Calculated properties

a-InGaZnO4 (cooling rate 270 K/ps), O atom (bonded to 1 In, 1 Ga and 1 Zn; 3.46 Å from the defect) at an O vacancy holding one H (charge -1; as H on metal; the missing O was bonded to 2 In and 1 Zn; nearest metals In at 1.9 Å, In at 2.0 Å, In at 2.6 Å, Ga at 3.2 Å and Ga at 3.3 Å) by r²SCAN (remark: not checked against measurements; a learned potential made the glass; metals trap two of the electrons, and in HSE06 such forms are almost never as stable as charge +1; includes a lasting rearrangement of the glass; without the cell's charged background, about 0.2 eV higher per unit of positive charge; with the core hole its sign may differ) -> initial-state O 1s core-level shift (CLS) from the mean O binding energy in the defect-free film 0.18 eV, initial-state contribution to the O 1s binding energy shift, referenced to the same atom with no defect present 0.16 eV